Simulation summary

## amorphous SiO2 with 4.1 OH/nm², reaction O-H* + Mo(cht)(CO)3 → O-Mo(CO)3(cht·H)* (Mo(cht)(CO)3 = tricarbonyl(cycloheptatriene)molybdenum) at a full inhibitor layer of (dimethylamino)trimethylsilane (bound by SiMe3(NMe2) + H* → SiC3H9* + C2H7N; 2.8 per nm²), less one molecule per cell,, 10 Pa gas pressure, 1.45 nm² cell
transition-state theory on r2SCAN+rVV10 results
remark: not checked against measurements; from a constrained structure, not a true saddle; one patch of a glass that a learned potential made; the slab has a lower form; with estimated vibrations
k_B T² d ln k/dT for the reaction from the adsorbed state at 250 °C: 1.32 eV
log10 A (s⁻¹), reaction from the adsorbed state, 250 °C: 12.6
common logarithm of the forward reaction rate coefficient (per second, from the adsorbed state) at 250 °C: -0.1
log10 of the rate constant of the reverse reaction in s⁻¹ at 250 °C: 4.8
log10 of the site-normalized forward reaction rate in s⁻¹ at 250 °C, treating the reaction as irreversible: -7.7